crystal, system, method, remark, static permittivity along a, static permittivity along b, static permittivity along c
RP Ca3Zr2O7, "stress-free, space group Cmc21, the ideal Ruddlesden-Popper cell's axes a ≤ b, single domain at 0 K and fixed strain", r2SCAN+rVV10 with PBEsol's Born charges and ε∞, not checked against measurements, 25.2, 25.2, 20.6